RPBE predicts that Ag2Pd7(10-10) surface in P-31m has a surface energy σ of 1.11 J/m2.